First-principles data

bulk fcc Al, at zero stress / r2SCAN+rVV10 (remark: not checked against measurements) / lattice constant a: 3.984 Å
titanium nitride (Fm-3m, no. 225), substrate-free layer, 0.64 nm thick, parallel to the (100) plane, 3 layers of atoms, upper face decorated with ordered chlorine adatoms at an areal density of 5.6 nm⁻² / PBEsol on rescaled r2SCAN geometries (remark: this method missed its lab check on elements' work functions) / electron work function W, mean of the top and bottom sides: 4.29 eV
bare W(110) against amorphous Si₃N₄ having 4.3 NH₂ and 4.3 NH sites per nm², initial uptake of MoOF4 after the inhibitor acetic acid (100 Pa; a full layer wherever it stays), P_prec = 10 Pa / transition-state theory on optB88-vdW//r2SCAN+rVV10 (no better than guessing on published processes) (remark: r2SCAN+rVV10 missed its lab check on sticking probabilities; first steps on ideal surfaces, not a film's selectivity; one patch of a glass that a learned potential made; the slab has a lower form; this approach missed its lab check on selectivity; uptake on Si3N4 is rough; uptake on W(110) is rough) / log10 of the ratio of the uptake rate on W(110) to that on Si₃N₄ at 400 °C: -9.8
polar orthorhombic (Pca21) ZrO2 with Sc on 6.25% of the cation sites and compensating vacancies on 1.56% of the O sites, (001) film at 0% biaxial strain, one quasi-random Zr30Sc2O63 cell / r2SCAN+rVV10 (remark: not checked against measurements) / lattice constant a: 5.260 Å / cell length b: 5.060 Å / cell parameter c: 5.094 Å
gaseous PO2F, name: fluorodioxophosphorus / ωB97M-V without VV10//ωB97X-D3(BJ) / net dipole moment: 1.33 D
an adlayer of atomic Cl on Al/Ni-terminated NiAl(110), 0.94 nm² cell / rev-vdW-DF2 (remark: lies above a mixture of thinner and denser layers in rev-vdW-DF2) / φ (coverage 7.5 nm⁻²): 5.04 eV / mean net charge per adsorbate from Bader analysis, coverage 7.5 per nm²: -0.72 e
wurtzite aluminum nitride, V_N center, charge -2, spin 1/2, about Cs symmetry, nucleus: Al with 3 N at 2.02 to 2.04 Å, with the most spin / r2SCAN on HSE06 geometries (remark: the isotropic part lacks core polarization) / a_iso(²⁷Al): -12.2 MHz / b(²⁷Al) = (A_∥ − A_iso)/2: -20.4 MHz
amorphous In-Ga-Zn-O (In:Ga:Zn = 1:2:1), O atom (bonded to 1 In, 1 Ga and 2 Zn; 2.79 Å from the defect) at an O vacancy (charge 0; the missing O was bonded to 3 Ga; nearest metals Ga at 1.6 Å, Ga at 1.8 Å, Ga at 2.4 Å, Zn at 2.7 Å and Ga at 3.5 Å) / LAK on r2SCAN geometries (remark: such values missed their lab check; a learned potential made the glass) / C_Q(¹⁷O): -3.47 MHz